{"formula": "CsZnSbCl6", "sg": "P312, trigonal", "xc": "v2-sregTM", "calculated electronic band gap [eV]": 3.49}
{"formula": "Rb2Li2SeTe", "sg": "P4mm", "xc": "hybrid DFT (HSE06)", "remark": "doubtful", "direction-averaged hole mass mh (harmonic mean) [m_0]": 0.845}
{"formula": "Ag2CdGeSe2Te2", "sg": "C2, monoclinic", "case": "ε = +1% along [010], all other strain components zero", "xc": "hybrid DFT (HSE06)", "calculated direct band gap [eV]": 0.710}
{"formula": "Ge2STe", "sg": "R3m", "xc": "DFT (LDA)", "remark": "without LO-TO splitting", "highest-frequency Γ mode without LO–TO splitting [cm-1]": 214}
{"formula": "Hf-Rh-Zn compound HfRh2Zn", "sg": "Fm-3m, cubic", "xc": "DFT (LDA)", "remark": "doubtful: it includes the strain energy of another functional's geometry", "formation energy per atom [eV/atom]": -0.84}
{"formula": "Mg-Rh-Al compound Mg3Rh4Al", "sg": "P4/mmm, tetragonal", "xc": "PET-OMat-S (machine-learned potential)", "compression modulus [GPa]": 126}
{"formula": "Ni-Au compound Ni4Au", "sg": "R-3m, rhombohedral", "case": "under 8 GPa pressure", "xc": "HSEsol", "remark": "doubtful: the cell isn't fully relaxed", "average DOS within approximately ±0.2 eV of the Fermi level [states/eV per atom]": 0.434, "spin polarization near the Fermi level [%]": -55.02, "largest on-site spin moment [μB]": 1.003}
{"formula": "ordered K0.5Na0.5ZnP", "sg": "P-3m1, trigonal", "xc": "DFT (PBEsol)", "direction-averaged hole mass mh (harmonic mean) [m_0]": 0.198, "G_Hill [GPa]": 29.88, "Young's modulus E in the Hill approximation [GPa]": 72.82, "elastic stiffness coefficient c11 [GPa]": 138.6, "elastic stiffness coefficient c12 [GPa]": 41.26}
{"formula": "GaPS2Se2", "sg": "P1", "xc": "HISS", "calculated electronic band gap [eV]": 3.28}
{"formula": "Ba2ZrGeO6", "sg": "Fm-3m, cubic", "xc": "G0W0+BSE", "real part of the complex refractive index at 589 nm with excitonic effects": 2.183}
{"formula": "C9Si", "sg": "R3m, rhombohedral", "xc": "PET-OMat-S (machine-learned potential)", "volume per atom [Å³/atom]": 6.6}
{"formula": "Te2AsPCl2", "sg": "Pm, monoclinic", "xc": "PET-MAD-S 1.6+D3(BJ) (machine-learned potential)", "highest Gamma-point phonon wavenumber of the calculated cell [cm-1]": 321.1, "energy of mixing ΔE_mix (reference states: TeAsCl and TePCl, both in space group P3m1) [meV per atom]": -16.64}